Sn-substituted Pbca Hf0.5Zr0.5O2 (antipolar orthorhombic), Sn/(all cations) = 6.25%, clamped to the polar phase's (001) plane at -2% biaxial strain, in its own lowest orientation, one quasi-random Hf15Zr15Sn2O64 cell by r2SCAN+rVV10 → ECN(Sn) 6.8, mean bond distance of Sn to its bonded neighbours 2.131 Å, ECN(Hf) 6.8, mean bond distance of Hf to its bonded neighbours 2.137 Å, ECN(Zr) 6.8, mean bond distance of Zr to its bonded neighbours 2.149 Å
GaP (gallium phosphide) [F-43m], primary knock-on phosphorus atom, bonded to 4 Ga, 144-atom cell at 0 K, kicked about 3° off [111], 68° from pointing at a bonded neighbour, on a line that passes 2.0 Å from the Ga atom 4.0 Å ahead, one trajectory after a recoil of 11.9 eV by PBEsol on r2SCAN geometries (remark: not checked against measurements) → excess potential energy ΔE_pot over the pristine lattice at the trajectory's highest-energy snapshot 9.26 eV
gaseous YCl3(C2H4), name: trichloro(ethylene)yttrium by G0W0@ωB97X-D3(BJ)//ωB97X-D3(BJ) (remark: not checked against measurements) → IE of occupied level 7, numbered from the top with degenerate levels merged 16.7 eV, IE of occupied level 8, numbered from the top with degenerate levels merged 18.2 eV, IE of occupied level 9, numbered from the top with degenerate levels merged 21.4 eV, IE of occupied level 10, numbered from the top with degenerate levels merged 23.8 eV, IE of occupied level 11, numbered from the top with degenerate levels merged 26.5 eV, IE of occupied level 12, numbered from the top with degenerate levels merged 33.5 eV
MgO [Fm-3m], S on O's site, charge +3, spin 1/2, about C1 symmetry, nucleus: Mg with 5 O at 1.91 to 2.17 Å and 1 S at 2.35 Å, 2.35 Å from the atom with the most spin by r2SCAN on HSE06 geometries (remark: this charge is never the stable one) → ²⁵Mg NQCC -5.06 MHz, spin density integrated over the atom's Voronoi cell 0.011 electrons
the reactant complex of the gas-phase ligand exchange MoBr4 + SiH2I2 → MoBr3I + SiH2BrI, triplet by ωB97X-D3(BJ) → entropy change from the isolated reactants at 298 K and 1 bar -159.7 J/(mol K), Hirshfeld charge of the first reactant fragment -0.16 e, sum of atomic spin populations over the first reactant 1.97
substitutional Nb replacing one Si atom in the outermost plane of the Si-terminated C49-TiSi2(021) surface, axes a < c < b by BEEF-vdW on rescaled rev-vdW-DF2 geometries (remark: the same calculation in rev-vdW-DF2 missed its lab check on pure metals; the real surface would probably be partly covered by its own adatoms; metastable, as the impurity lies lower away from the site) → E_f(Nb_Si) with respect to solid Nb and Si 1.35 eV, energy of the impurity at this site relative to the same kind of site 5.4 Å deep (negative means more stable here) 0.10 eV
monoclinic zirconia, substitutional Cr on the Zr site, charge +1, spin 1/2, about C1 symmetry, nucleus: Zr with 7 O at 2.03 to 2.30 Å, 3.13 Å from the atom with the most spin by HSE06 (remark: not checked against measurements) → e²qQ/h (⁹¹Zr) -23.2 MHz, η 0.20
Si2H6* → 2 SiH3* reaction on silicon-terminated tetragonal MoSi2(112) precovered with 5.6 iodine atoms per nm², 1.24 nm² cell by harmonic transition-state theory on rev-vdW-DF2 (remark: this method missed its lab check on clean surfaces' barriers; the surface itself rearranges; the barrier may be far too high, as the path may not begin at the reactant's lowest pose; the layer rearranges into a higher form than its reference, and a lower one may exist; the search may have missed a lower arrangement of the layer) → base-10 logarithm of the forward reaction rate constant in s⁻¹ at 200 °C -6.9, base-10 logarithm of the forward reaction rate constant in s⁻¹ at 300 °C -3.8, base-10 logarithm of the forward reaction rate constant in s⁻¹ at 400 °C -1.6, log10 kb (s⁻¹ per site, unit coverages) at 300 °C -0.7
single W adatom on Cu(111) with Sn in a quarter of its top layer by r2SCAN+rVV10 (remark: the adatom is metastable, as it's lower once it enters or rearranges the surface; functionals disagree on its spin; the added element's arrangement is assumed) → energy change on exchange with a surface atom -1.458 eV
otherwise H-passivated Ge(001)-2×1 surface, reaction SiH2Cl2(g) → SiH2Cl* + Cl* (dissociative adsorption; SiH2Cl goes to the Ge atom and Cl to the Ga atom) at the two atoms of one dimer (bare Ge and bare Ga), 2.56 nm² cell by r2SCAN+rVV10 → Si-Ge bond length of the newly formed bond in the product 2.38 Å, Cl-Ga bond length of the newly formed bond in the product 2.19 Å
unpassivated (110) face of rutile-structured SnO2, ordered monolayer of the thiol C6H5F9S (R-SH → RS* + H*, R = 1H,1H,2H,2H-perfluorohexyl, H* on a surface anion), 2.33 molecules per nm², 1 per cell by BEEF-vdW on rev-vdW-DF2 geometries (remark: this kind of calculation missed its lab check; sensitive to the slab's thickness; such changes were mostly too negative) → coating-induced work function change Δφ from the vacuum level shift under flat-band conditions -0.10 eV
a free-standing (011) film of 8 cation layers cut from polar orthorhombic (Pca21) HfO2, polar axis c, with 4 H2O taken up on each face per 37 Å² cell by LDA on r2SCAN+rVV10 geometries (remark: the same calculation in r2SCAN+rVV10 missed its lab check; includes the effect of the field from its faces' net charge; the bare film is only metastable) → energy of adsorption on the initially bare film, per H2O (negative when energetically favoured) -1.632 eV
hydroxylated wurtzite ZnO(0001) surface with 5.6 OH per nm² in bridge sites, surface O atom (bonded to H and Zn, and to Sn of the adsorbate; 0.7 Å above the adsorbate-free surface's top heavy atom) beside the adsorbed product of the step O-H* + SnI4 → O-SnI3* + HI, coverage 0.92 per nm² by HSE06 ΔSCF on r2SCAN+rVV10 geometries (remark: its lab check passed, but had no case like this; the slab has an unscreened polarization field; the slab's own field lowers the top's lines by roughly 0.2 eV against the substrate's; the product may have lower forms) → O 1s BE (vs. E_vac of the adsorbate-free surface, one-point calibration to experiment) 535.54 eV, ΔEB(O 1s) relative to the substrate line 2.43 eV
zinc blende silicon carbide, substitutional Mg on the Si site, 3C polytype, charge 0, spin 1, about C3v symmetry, nucleus: C with 3 Si at 1.84 to 1.86 Å and 1 Mg at 2.14 Å, with the most spin, mean of 3 alike by PBEsol on HSE06 geometries → ¹³C Fermi contact term a 11.9 MHz, ¹³C anisotropic hyperfine parameter b (A∥ = a + 2b) 15.3 MHz, spin density integrated over the atom's Voronoi cell 0.337 electrons
Mg interstitial defect in hydrogenated a-C with 36 at.% H, charge 0, mean over cells' lowest sites by r2SCAN (remark: the glass is a bond-switching model) → Bader charge of Mg 1.64 e, N↑ − N↓ 0.0 μB
•As≡Ga2Al dangling bond with an added H, near the Al2O3/GaAs(001) interface with As termination, 1.0 Å into the GaAs from interface 2, the lower As-terminated (001) face of GaAs against Al2O3 by r2SCAN (remark: one site in one model; a lower structure may be missing; leaves out a rebonding of the stack that the other functionals include; not checked against measurements) → binding energy of H relative to an interstitial H 7.3 Å into the GaAs, EF at the VBM of GaAs (positive = bound) 0.21 eV, E_bind(H) w.r.t. H_i 7.3 Å into GaAs, positive if bound, EF = E_midgap of GaAs 1.06 eV, dissociation energy to interstitial H 7.3 Å inside the GaAs, Fermi level at the bottom of the GaAs conduction band 1.31 eV